First-principles data

Calculations on Cu1 Rh5 Ti4 [P4/mmm] with DFT-r2SCAN yield a product of resistivity and electron mean free path along the least favourable axis of 52.7 ×10⁻¹⁶ Ω m².
Calculations on Co3 La1 Zn2 [P6/mmm] with DFT-r2SCAN yield a reflectance at 450 nm of 52 %, a reflectance at 550 nm of 53 %, a reflectance at 633 nm of 52 % and a reflectance at 650 nm of 53 %.
Calculations on Ca4 Mg1 Ni3 O24 Si8 [C2] with r²SCAN+U yield a mean net atomic charge of Ca from Bader analysis of 1.64 e, a mean net atomic charge of Mg from Bader analysis of 1.77 e, a mean net atomic charge of Ni from Bader analysis of 1.40 e, a mean net atomic charge of Si from Bader analysis of 3.32 e and a mean net atomic charge of O from Bader analysis of -1.63 e.
With DFT-r2SCAN, we obtain for Ca2Cu3Ga4 [Fmmm] a reflectance at 450 nm of 63 %, a reflectance at 550 nm of 66 %, a reflectance at 633 nm of 72 % and a reflectance at 650 nm of 73 %.